TiNbGeSi3 (C2) (+1% [100] uniaxial strain, lateral dimensions fixed) was studied in DFT-r2SCAN (remark: doubtful: it includes the strain energy of another functional's geometry), where its E(ε) − E(0) equals -1.086 meV atom⁻¹.
SrC2N2Se2 (C2/c) (-1.2% strain applied along the [001] axis) was studied in DFT-PBEsol, where its E(ε) − E(0) equals 0.395 meV atom⁻¹ and its axial stress under uniaxial loading (tensile positive) equals -0.465 GPa.
Ga4AlN5 (I-4m2) (-1.5% biaxial strain in the (100) plane) was studied in SevenNet-l3i5 (machine-learned potential), where its E(ε) − E(0) equals 6.087 meV atom⁻¹ and its avg. in-plane stress (+ = tension) equals -5.703 GPa.
ordered GaAs0.8Sb0.2 (R3m) (+1.2% strain applied along the [0001] axis) was studied in PET-OMat-S (machine-learned potential), where its E(ε) − E(0) equals 1.135 meV atom⁻¹ and its axial stress under uniaxial loading (tensile positive) equals 1.232 GPa.